La2PtI2 (No. 164) was studied in vdW-DF-cx, where its ΔHf equals -1.32 eV per atom. In experiments on KIO4 (I41/a), the formation enthalpy is -467.2 kJ/mol (298 K). KIO4 (I41/a) was studied in r²SCAN+rVV10, where its ΔHf equals -0.81 eV per atom. Li8Ba2Cd9 (No. 166) (no spin) was studied in r2SCAN, where its ΔHf equals -0.24 eV per atom. Within r2SCAN, potassium hexafluorotechnetate(IV) (K2TcF6) (No. 164) is found to have a ΔHf of -2.86 eV per atom. Within r2SCAN, NaCuV2O6 (No. 23) is found to have a ΔHf of -2.15 eV per atom. Within HSEsol, Cs3RbAu4 (No. 164) is found to have a ΔHf of -0.13 eV per atom. Within r²SCAN+U, CsMn4O8 (No. 12) is found to have a ΔHf of -1.94 eV per atom. Within r2SCAN, NbNi3Zn2As3 (No. 44) is found to have a ΔHf of -0.36 eV per atom. Within r2SCAN, K2PdBr6 (Fm-3m) is found to have a ΔHf of -1.11 eV per atom. Within r2SCAN, KFeS2 (P21/c) is found to have a ΔHf of -1.02 eV per atom. Within vdW-DF-cx, K2HfI6 (No. 87) is found to have a ΔHf of -1.18 eV per atom. Within PBE, KCo2Se2 (No. 139) is found to have a ΔHf of -0.47 eV per atom. SbO(PO4) (No. 15) was studied in r2SCAN, where its ΔHf equals -1.94 eV per atom. RbLa2AgSe4 (No. 166) was studied in r2SCAN, where its ΔHf equals -1.77 eV per atom. Within r2SCAN, CeMgOsSi (No. 129) is found to have a ΔHf of -0.36 eV per atom. In experiments on MgSeO4(H2O)1 (phase not stated), the formation enthalpy is -1298.2 kJ/mol, or -1.495 eV/atom (powder, 298.15 K, solution calorimetry). Within r²SCAN+rVV10, kieserite-type MgSeO4·H2O is found to have a ΔHf of -1.47 eV per atom. Measurements on ErI3 (R-3) find a formation enthalpy of -140 kcal/mol (298 K). Within r²SCAN+rVV10, BiI3-type erbium iodide is found to have a ΔHf of -1.60 eV per atom. ThZn2 (No. 191) was studied in r2SCAN, where its ΔHf equals -0.30 eV per atom. Within r2SCAN, kagome CsTi3Bi5 is found to have a ΔHf of -0.39 eV per atom. Within r²SCAN+rVV10, BrF3 (Cmc21) is found to have a ΔHf of -0.96 eV per atom. Within PBE, Mg5Be2B12 (No. 191) is found to have a ΔHf of -0.12 eV per atom. Within r²SCAN+U, Mn4VO5 (C2/m) is found to have a ΔHf of -2.00 eV per atom. Sr4Ni3O9 (Imm2) was studied in r²SCAN+U, where its ΔHf equals -2.06 eV per atom. Within r²SCAN+rVV10, Ca2PbI6 (R-3) is found to have a ΔHf of -1.48 eV per atom.